Simulation summary

According to PBEsol against the same mixture relaxed again, AgZr₂B₃ (R3̄m, No. 166) (compare: mixture) has a PBEsol decomposition energy ΔE_decomp (compound minus competing-phase mixture) of 44 meV atom⁻¹.

At the PBEsol against the same mixture relaxed again level, Os₂Ta (I4₁/amd, No. 141) (compare: mixture) shows a PBEsol decomposition energy ΔE_decomp (compound minus competing-phase mixture) of 14 meV atom⁻¹.